Q: What does r2SCAN+SOC + Boltzmann transport with a constant mean free path give for α-La3Al11 (r²SCAN geometry, a < b < c setting) (remark: the same calculation in r2SCAN missed its lab check; the mean Hall coefficient's sign depends on the scattering that is assumed)?
A: The apparent carrier density from the size of the mean Hall coefficient at 295 K is 7.85 ×10²² cm⁻³ and the Hall mobility at 295 K per nm of mean free path is 0.306 cm²/(V s).

Q: What does r2SCAN + Boltzmann transport with a constant mean free path give for ScPtIn (P-62m) (r2SCAN structure) (remark: this method missed its lab check; so anisotropic that a polycrystal's value can lie far from the mean)?
A: The apparent carrier density from the size of the mean Hall coefficient at 295 K is 1.40 ×10²² cm⁻³ and the Hall mobility at 295 K per nm of mean free path is 2.96 cm²/(V s).

Task: estimate the r2SCAN+SOC + Boltzmann transport with a constant mean free path result for Cu4 Ge4 Sc3 (No. 71) (r²SCAN geometry, a < b < c setting) (remark: the same calculation in r2SCAN missed its lab check; so anisotropic that a polycrystal's value can lie far from the mean).
Answer: apparent carrier density from the size of the mean Hall coefficient at 295 K 0.749 ×10²² cm⁻³ and Hall mobility at 295 K per nm of mean free path 2.81 cm²/(V s)

Q: What does HSE06 + Boltzmann transport with a constant mean free path give for WC-type tantalum mononitride (r2SCAN-optimized geometry) (remark: the same calculation in r2SCAN missed its lab check; its Fermi surface is small, so slight doping could change this greatly)?
A: The apparent carrier density from the size of the mean Hall coefficient at 295 K is 0.0564 ×10²² cm⁻³ and the Hall mobility at 295 K per nm of mean free path is 3.71 cm²/(V s).